cubic ZnInSn [F-43m, No. 216] was studied in WC (remark: doubtful), where its electronic density of states near the Fermi level (within about 0.2 eV) equals 0.514 states/eV per atom and its avg. Fermi velocity vF equals 10.99 10⁵ m/s.

rh-In2O3 was studied in hybrid DFT (HSE06), where its computed largest energy gap near the Fermi level equals 2.743 eV and its computed highest occupied to lowest unoccupied eigenvalue gap equals 2.743 eV. As measured, it has a band gap of 3.0 eV (corundum type, approximate).

tetragonal LaY4Au5 [P4/mmm, No. 123] was studied in TM, where its electronic density of states near the Fermi level (within about 0.2 eV) equals 0.701 states/eV per atom.

Lu substituting for Sc (site 1 of 2) in YSc4In2N7 [C2/m] (12.5% Lu) was studied in r2SCAN+SOC, where its computed largest energy gap near the Fermi level equals 1.255 eV and its computed highest occupied to lowest unoccupied eigenvalue gap equals 1.255 eV.

The (010) face of monoclinic Sc4STe5 [C2/m, No. 12] (slab thickness = 7.8 Å) was studied in HSE03 (remark: doubtful: it includes the strain energy of another functional's geometry), where its surface energy per unit area equals 0.5 J m⁻².

The (100) face of tetragonal Na2Fe2OSe2 [I4/mmm, No. 139] (slab thickness = 10.0 Å) was studied in hybrid DFT (HSE06), where its electronic density of states near the Fermi level (within about 0.2 eV) equals 0.060 states/eV per atom, its spin polarisation near the Fermi level equals -93.40 % and its maximum local spin moment equals 3.525 Bohr magnetons.

Within WC, C(P) (next to 2 Pd and 2 Si) in orthorhombic PdSi2P3 [Imm2, No. 44] (1 out of 15) (remark: doubtful: the average over energy may be far from the value at the Fermi level itself, and can even change the other way) is found to have an electronic density of states near the Fermi level (within about 0.4 eV) of 0.225 states/eV per atom.

The (100) face of orthorhombic In5PAs2Sb2 [Imm2, No. 44] (slab thickness = 8.8 Å) was studied in PET-OMat-S (machine-learned potential), where its surface energy per unit area equals 0.4 J m⁻².